Calculated properties

compound; symmetry; theory; remark; result
Sr2LaGaO5; Fmmm; r2SCAN; without LO-TO splitting; ω_max(Γ) 718 cm^-1
ScCrN2; R-3m; r2SCAN; -; "root-mean-square displacement of Sc along one axis at 298 K 0.053 Å; root-mean-square displacement of Cr along one axis at 298 K 0.053 Å; root-mean-square displacement of N along one axis at 298 K 0.057 Å"
Ga7AlAs8; F-43m; r2SCAN; -; "electron-phonon contribution to the band gap temperature coefficient at room temperature (fixed lattice) -0.27 meV/K; band gap ZPR at fixed lattice parameters -38 meV; fixed-lattice el-ph ΔEg(300 K) including ZPR -96 meV"
RbAuF6; R-3; HSE06; -; "clamped-ion dielectric permittivity ε(∞) 2.40; refractive index n 1.55; birefringence Δn 0.032; sub-bandgap reflectance 0.046; electronic polarizability 9.62 Å³ per formula unit"